[revPBE] Cs3 O4 Rb1 [No. 5] (remark: doubtful: it includes the strain energy of another functional's geometry): mixing enthalpy with respect to Immm CsO and Immm RbO = 2.882 meV atom⁻¹